Computed values

wurtzite BeTe (P63mc), +0.75% biaxial strain in the (11-20) plane
functional: r²SCAN
out-of-plane strain normal to (11-20): -0.328 %

ZrSnS<sub>2</sub>Te<sub>2</sub> (#156), +0.75% axial strain in the [11-20] direction
functional: rVV10
remark: without LO-TO splitting
maximum zone-center phonon frequency (no LO-TO splitting): 281 cm^-1